Simulation summary

| Crystal | Space group | System | Theory | ρ_0λ along c [10⁻¹⁶ Ω m²] | Elastic strain energy [meV per atom] | avg. in-plane stress (+ = tension) [GPa] |
|---|---|---|---|---|---|---|
| hcp Mg | P63/mmc | +1% biaxial strain in the (0001) plane | DFT (PBEsol) | 8.949 | 1.221 | 0.798 |